First-principles data

When ordered Mg₀.₇₅Zn₀.₂₅O (space group P-6m2, #187) (under 1.5 GPa pressure) is calculated with PBEsol, the volume per atom is 11.0 Å3/atom.
When Al₅N₆Sc (space group P-4m2, #115) ((110)-plane biaxial strain: +0.8%) is calculated with MS1, the volume per atom is 11.2 Å3/atom.